Q: What does r2SCAN+rVV10 give for the ligand transfer F* + AlCl(CH3)2 → Cl* + AlF(CH3)2, which hands Cl to a top Si atom (originally bonded to 3 N and 1 F) on β-Si3N4(0001) with 6.0 F and 6.0 NH per nm² (1.50 nm² cell)?
A: The Bader charge of the reacting Si atom at the transition state is 3.12 e, the Bader charge of the reacting F atom at the transition state is -0.90 e, the Bader charge of the reacting Al atom at the transition state is 2.43 e and the Bader charge of the reacting Cl atom at the transition state is -0.79 e.